Calculated properties

C15 V₂Zr (Fd3̄m), cell parameters taken from ZrMo₂ by GGA-PBEsol -> N(E) within ~0.2 eV of E_F 2.482 states/eV per atom